When the Ti + Co system (two neutral atoms in free space) (lowest electronic state found, relative to the separate atoms) is calculated with scalar-relativistic r2SCAN (remark: not checked against measurements; r2SCAN's free Ti atom has a configuration that isn't the lowest in CCSD(T); r2SCAN's free Co atom has a configuration that isn't the lowest in CCSD(T)), the interaction energy (1.4 Å apart) is 1.442 eV, the interaction energy (1.5 Å apart) is -0.891 eV and the interaction energy (1.6 Å apart) is -1.967 eV.
We ran scalar-relativistic r2SCAN on an isolated pair of neutral Rb and Ru atoms (lowest electronic state found, relative to the separate atoms) (remark: not checked against measurements) and found that its interaction energy (0.3 Å apart) is 9926.7 eV, its interaction energy (0.35 Å apart) is 6678.7 eV, its interaction energy (0.4 Å apart) is 4736.9 eV, its interaction energy (0.45 Å apart) is 3365.7 eV, its interaction energy (0.5 Å apart) is 2402.7 eV and its interaction energy (0.6 Å apart) is 1327.5 eV.
When the Ne + Cs system (two neutral atoms in free space) (lowest electronic state found, relative to the separate atoms) is calculated with scalar-relativistic CCSD(T) (remark: not checked against measurements), the interaction energy (1.2 Å apart) is 42.71 eV, the interaction energy (1.3 Å apart) is 30.01 eV, the interaction energy (1.4 Å apart) is 21.54 eV, the interaction energy (1.5 Å apart) is 15.60 eV, the interaction energy (1.6 Å apart) is 11.29 eV and the interaction energy (1.8 Å apart) is 5.793 eV.
When the Tc + Pd system (two neutral atoms in free space) (lowest electronic state found, relative to the separate atoms) is calculated with scalar-relativistic ωB97M-V (remark: not checked against measurements), the interaction energy (2.2 Å apart) is -1.360 eV.
When the B + Mn system (two neutral atoms in free space) (lowest electronic state found, relative to the separate atoms) is calculated with scalar-relativistic CCSD(T) (remark: not checked against measurements), the interaction energy (0.1 Å apart) is 9060.2 eV, the interaction energy (0.125 Å apart) is 6343.8 eV, the interaction energy (0.15 Å apart) is 4655.5 eV, the interaction energy (0.2 Å apart) is 2705.5 eV, the interaction energy (0.25 Å apart) is 1675.4 eV and the interaction energy (0.3 Å apart) is 1094.4 eV.
When the Mg + Hf system (two neutral atoms in free space) (lowest electronic state found, relative to the separate atoms) is calculated with scalar-relativistic r2SCAN (remark: not checked against measurements; lacks spin-orbit coupling, which matters here), the interaction energy (1.5 Å apart) is 15.76 eV, the interaction energy (1.6 Å apart) is 11.25 eV, the interaction energy (1.8 Å apart) is 6.038 eV, the interaction energy (2 Å apart) is 3.084 eV, the interaction energy (2.2 Å apart) is 1.384 eV and the interaction energy (2.4 Å apart) is 0.424 eV.
We ran scalar-relativistic CCSD(T) on the Cu + Br system (two neutral atoms in free space) (lowest electronic state found, relative to the separate atoms) (remark: not checked against measurements) and found that its interaction energy (1.3 Å apart) is 21.95 eV, its interaction energy (1.4 Å apart) is 12.41 eV, its interaction energy (1.5 Å apart) is 6.242 eV, its interaction energy (1.6 Å apart) is 2.277 eV, its interaction energy (1.8 Å apart) is -1.768 eV and its interaction energy (2 Å apart) is -3.140 eV.
When an isolated pair of neutral F and Se atoms (lowest electronic state found, relative to the separate atoms) is calculated with scalar-relativistic LDA (remark: not checked against measurements), the interaction energy (0.15 Å apart) is 10184.9 eV, the interaction energy (0.2 Å apart) is 5867.4 eV, the interaction energy (0.25 Å apart) is 3765.0 eV, the interaction energy (0.3 Å apart) is 2481.4 eV, the interaction energy (0.35 Å apart) is 1681.4 eV and the interaction energy (0.4 Å apart) is 1173.8 eV.
When the Ga + Sn system (two neutral atoms in free space) (lowest electronic state found, relative to the separate atoms) is calculated with scalar-relativistic MP2 (remark: not checked against measurements), the interaction energy (0.8 Å apart) is 451.6 eV, the interaction energy (0.9 Å apart) is 279.8 eV, the interaction energy (1 Å apart) is 171.9 eV, the interaction energy (1.1 Å apart) is 106.4 eV, the interaction energy (1.2 Å apart) is 66.78 eV and the interaction energy (1.3 Å apart) is 42.48 eV.
We ran scalar-relativistic MP2 on the He + Pt system (two neutral atoms in free space) (lowest electronic state found, relative to the separate atoms) (remark: not checked against measurements) and found that its interaction energy (0.35 Å apart) is 699.7 eV, its interaction energy (0.4 Å apart) is 491.8 eV, its interaction energy (0.45 Å apart) is 351.5 eV and its interaction energy (0.5 Å apart) is 254.9 eV.
When the Br + Tc system (two neutral atoms in free space) (lowest electronic state found, relative to the separate atoms) is calculated with scalar-relativistic r2SCAN (remark: not checked against measurements; r2SCAN's free Tc atom has a configuration that isn't the lowest in CCSD(T)), the interaction energy (1.6 Å apart) is 10.30 eV, the interaction energy (1.8 Å apart) is 1.716 eV, the interaction energy (2 Å apart) is -1.847 eV and the interaction energy (2.2 Å apart) is -3.097 eV.
When the Y + Hf system (two neutral atoms in free space) (lowest electronic state found, relative to the separate atoms) is calculated with scalar-relativistic CCSD(T) (remark: not checked against measurements; lacks spin-orbit coupling, which matters here), the interaction energy (1.1 Å apart) is 140.9 eV, the interaction energy (1.2 Å apart) is 91.29 eV, the interaction energy (1.3 Å apart) is 59.61 eV, the interaction energy (1.4 Å apart) is 39.05 eV, the interaction energy (1.5 Å apart) is 25.31 eV and the interaction energy (1.6 Å apart) is 16.15 eV.
When the Xe + Re system (two neutral atoms in free space) (lowest electronic state found, relative to the separate atoms) is calculated with scalar-relativistic Hartree-Fock (remark: not checked against measurements; lacks spin-orbit coupling, which matters here), the interaction energy (1.2 Å apart) is 149.6 eV, the interaction energy (1.3 Å apart) is 102.2 eV, the interaction energy (1.4 Å apart) is 70.17 eV, the interaction energy (1.5 Å apart) is 48.44 eV, the interaction energy (1.6 Å apart) is 33.95 eV and the interaction energy (1.8 Å apart) is 17.18 eV.
We ran scalar-relativistic r2SCAN on the Ne + Bi system (two neutral atoms in free space) (lowest electronic state found, relative to the separate atoms) (remark: not checked against measurements; lacks spin-orbit coupling, which matters here) and found that its interaction energy (1.5 Å apart) is 13.37 eV, its interaction energy (1.6 Å apart) is 9.213 eV, its interaction energy (1.8 Å apart) is 4.773 eV, its interaction energy (2 Å apart) is 2.800 eV, its interaction energy (2.2 Å apart) is 1.512 eV and its interaction energy (2.4 Å apart) is 0.813 eV.
We ran scalar-relativistic ωB97M-V on the Rb + Ta system (two neutral atoms in free space) (lowest electronic state found, relative to the separate atoms) (remark: not checked against measurements) and found that its interaction energy (0.8 Å apart) is 564.0 eV, its interaction energy (0.9 Å apart) is 352.1 eV and its interaction energy (1 Å apart) is 225.6 eV.
We ran scalar-relativistic r2SCAN on the Ca + Cs system (two neutral atoms in free space) (lowest electronic state found, relative to the separate atoms) (remark: not checked against measurements) and found that its interaction energy (1.2 Å apart) is 94.56 eV, its interaction energy (1.3 Å apart) is 67.89 eV, its interaction energy (1.4 Å apart) is 49.36 eV, its interaction energy (1.5 Å apart) is 35.84 eV, its interaction energy (1.6 Å apart) is 26.23 eV and its interaction energy (1.8 Å apart) is 14.35 eV.
We ran scalar-relativistic ωB97M-V on an isolated pair of neutral Ru and Cd atoms (lowest electronic state found, relative to the separate atoms) (remark: not checked against measurements) and found that its interaction energy (0.35 Å apart) is 8356.7 eV, its interaction energy (0.4 Å apart) is 5726.6 eV, its interaction energy (0.45 Å apart) is 4094.8 eV, its interaction energy (0.5 Å apart) is 3030.5 eV, its interaction energy (0.6 Å apart) is 1733.5 eV and its interaction energy (0.7 Å apart) is 1000.2 eV.
We ran scalar-relativistic PBE0 on the C + Mg system (two neutral atoms in free space) (lowest electronic state found, relative to the separate atoms) (remark: not checked against measurements) and found that its interaction energy (0.07 Å apart) is 9408.2 eV, its interaction energy (0.1 Å apart) is 5601.8 eV, its interaction energy (0.125 Å apart) is 3932.6 eV, its interaction energy (0.15 Å apart) is 2896.0 eV, its interaction energy (0.2 Å apart) is 1750.2 eV and its interaction energy (0.25 Å apart) is 1164.9 eV.
When an isolated pair of neutral Nb and Te atoms (lowest electronic state found, relative to the separate atoms) is calculated with scalar-relativistic PBE0 (remark: not checked against measurements), the interaction energy (0.8 Å apart) is 612.7 eV, the interaction energy (0.9 Å apart) is 385.2 eV, the interaction energy (1 Å apart) is 252.7 eV, the interaction energy (1.1 Å apart) is 169.4 eV, the interaction energy (1.2 Å apart) is 114.4 eV and the interaction energy (1.3 Å apart) is 77.69 eV.
We ran scalar-relativistic MP2 on an isolated pair of neutral Ni and Ru atoms (lowest electronic state found, relative to the separate atoms) (remark: not checked against measurements) and found that its interaction energy (0.7 Å apart) is 550.6 eV and its interaction energy (1.1 Å apart) is 64.77 eV.
When the Mn + Xe system (two neutral atoms in free space) (lowest electronic state found, relative to the separate atoms) is calculated with scalar-relativistic MP2 (remark: not checked against measurements), the interaction energy (1.6 Å apart) is 16.41 eV, the interaction energy (1.8 Å apart) is 8.511 eV, the interaction energy (2 Å apart) is 4.891 eV, the interaction energy (2.2 Å apart) is 2.845 eV, the interaction energy (2.4 Å apart) is 1.694 eV and the interaction energy (2.6 Å apart) is 1.031 eV.
When the K + Kr system (two neutral atoms in free space) (lowest electronic state found, relative to the separate atoms) is calculated with scalar-relativistic PBE0 (remark: not checked against measurements), the interaction energy (0.25 Å apart) is 7545.9 eV, the interaction energy (0.3 Å apart) is 4925.2 eV, the interaction energy (0.35 Å apart) is 3409.5 eV, the interaction energy (0.4 Å apart) is 2459.5 eV, the interaction energy (0.45 Å apart) is 1762.4 eV and the interaction energy (0.5 Å apart) is 1278.0 eV.
When an isolated pair of neutral H and Cr atoms (lowest electronic state found, relative to the separate atoms) is calculated with scalar-relativistic ωB97M-V (remark: not checked against measurements), the interaction energy (1.2 Å apart) is -0.279 eV and the interaction energy (1.3 Å apart) is -1.278 eV.
We ran scalar-relativistic Hartree-Fock on the Ne + Al system (two neutral atoms in free space) (lowest electronic state found, relative to the separate atoms) (remark: not checked against measurements) and found that its interaction energy (2.6 Å apart) is 0.224 eV, its interaction energy (2.8 Å apart) is 0.132 eV and its interaction energy (3 Å apart) is 0.076 eV.
We ran scalar-relativistic r2SCAN on the P + Te system (two neutral atoms in free space) (lowest electronic state found, relative to the separate atoms) (remark: not checked against measurements) and found that its interaction energy (1.2 Å apart) is 61.56 eV, its interaction energy (1.3 Å apart) is 41.17 eV, its interaction energy (1.4 Å apart) is 26.59 eV, its interaction energy (1.5 Å apart) is 16.25 eV, its interaction energy (1.6 Å apart) is 9.056 eV and its interaction energy (1.8 Å apart) is 0.959 eV.
We ran scalar-relativistic ωB97M-V on an isolated pair of neutral Se and Xe atoms (lowest electronic state found, relative to the separate atoms) (remark: not checked against measurements) and found that its interaction energy (0.7 Å apart) is 910.9 eV, its interaction energy (0.8 Å apart) is 555.4 eV, its interaction energy (0.9 Å apart) is 347.7 eV, its interaction energy (1 Å apart) is 226.6 eV, its interaction energy (1.1 Å apart) is 152.5 eV and its interaction energy (1.2 Å apart) is 104.4 eV.
We ran scalar-relativistic MP2 on the Co + Sn system (two neutral atoms in free space) (lowest electronic state found, relative to the separate atoms) (remark: not checked against measurements; far from CCSD(T), as second order isn't enough) and found that its interaction energy (1.3 Å apart) is 35.78 eV, its interaction energy (1.4 Å apart) is 20.65 eV, its interaction energy (1.5 Å apart) is 11.86 eV and its interaction energy (1.6 Å apart) is 5.757 eV.
We ran scalar-relativistic r2SCAN on the Li + Ga system (two neutral atoms in free space) (lowest electronic state found, relative to the separate atoms) (remark: not checked against measurements) and found that its interaction energy (2.2 Å apart) is -0.650 eV.
When the F + Pb system (two neutral atoms in free space) (lowest electronic state found, relative to the separate atoms) is calculated with scalar-relativistic CCSD(T) (remark: not checked against measurements; lacks spin-orbit coupling, which matters here), the interaction energy (1.5 Å apart) is 2.977 eV, the interaction energy (1.6 Å apart) is -0.532 eV and the interaction energy (1.8 Å apart) is -3.780 eV.
We ran scalar-relativistic LDA on the Si + P system (two neutral atoms in free space) (lowest electronic state found, relative to the separate atoms) (remark: not checked against measurements) and found that its interaction energy (0.125 Å apart) is 10648.3 eV, its interaction energy (0.15 Å apart) is 7813.3 eV, its interaction energy (0.2 Å apart) is 4551.1 eV, its interaction energy (0.25 Å apart) is 2856.9 eV, its interaction energy (0.3 Å apart) is 1915.1 eV and its interaction energy (0.35 Å apart) is 1361.7 eV.
We ran scalar-relativistic CCSD(T) on the Fe + Br system (two neutral atoms in free space) (lowest electronic state found, relative to the separate atoms) (remark: not checked against measurements) and found that its interaction energy (0.9 Å apart) is 174.9 eV, its interaction energy (1 Å apart) is 106.8 eV, its interaction energy (1.1 Å apart) is 67.04 eV, its interaction energy (1.2 Å apart) is 41.90 eV, its interaction energy (1.3 Å apart) is 25.91 eV and its interaction energy (1.4 Å apart) is 15.57 eV.
When the Ge + Ba system (two neutral atoms in free space) (lowest electronic state found, relative to the separate atoms) is calculated with scalar-relativistic CCSD(T) (remark: not checked against measurements), the interaction energy (1.5 Å apart) is 29.69 eV, the interaction energy (1.6 Å apart) is 20.00 eV, the interaction energy (1.8 Å apart) is 8.723 eV, the interaction energy (2 Å apart) is 3.393 eV, the interaction energy (2.2 Å apart) is 0.936 eV and the interaction energy (2.4 Å apart) is -0.080 eV.